Within PBEsol, the amorphous phase of Mo30Si45C25 (prepared by the melt-quenching technique) (remark: some light atoms bonded to each other; a learned potential made the glass) is found to have a shortest d(C–C) of 1.38 angstrom, a shortest C–Mo distance of 1.98 angstrom, a shortest C–Si distance of 1.80 angstrom, a shortest d(Mo–Mo) of 2.66 angstrom, a shortest Mo–Si distance of 2.36 angstrom and a shortest d(Si–Si) of 2.34 angstrom.